Calculated properties

the reaction CH3OH* + Cl* → CH3O* + HCl* on Rh(111) precovered with 6.0 Cl per nm², 1.01 nm² cell
functional: r2SCAN+rVV10//rev-vdW-DF2
remark: the same calculation in rev-vdW-DF2 missed its lab check on clean surfaces' barriers; the slab's lower magnetic state isn't used; the clean surface's value is doubtful
transition-state destabilization relative to the clean surface, both energies referenced to the gas (positive = less stable): 0.76 eV

splitting of N2H4* into 2 NH2* on the ruthenium (0001) facet bearing an acetylacetonate (acac) adlayer of 2.5 ligands per nm², 1.59 nm² cell, acac: acetylacetonate
functional: optB88-vdW//rev-vdW-DF2
remark: the same calculation in rev-vdW-DF2 missed its lab check on clean surfaces' barriers; the clean surface's cell may differ in width
transition-state destabilization relative to the clean surface, both energies referenced to the gas (positive = less stable): -0.28 eV

the reaction Mo(N(CH3)2)4* + O* → Mo(CH3NCH2)(N(CH3)2)3* + OH* on Mo(110) precovered with 9.1 O per nm², 1.75 nm² cell
functional: rev-vdW-DF2
remark: this method missed its lab check on clean surfaces' barriers; the clean surface's cell may differ in width
transition-state destabilization relative to the clean surface, both energies referenced to the gas (positive = less stable): 1.02 eV